Computed values

r2SCAN+rVV10 gives a surface Ti atom (bonded to 7 O; 1.4 Å below the adsorbate-free surface's top heavy atom) beside reacted F2 (split into 2 × F (on Ti)) on clean anatase TiO<sub>2</sub>(101) (adsorbed at a surface density of 0.86 × 10¹⁴ per cm²) (remark: other products may be lower) a d<sub>min</sub>(Ti–O) of 1.84 Å and a longest Ti–O bond of 2.27 Å.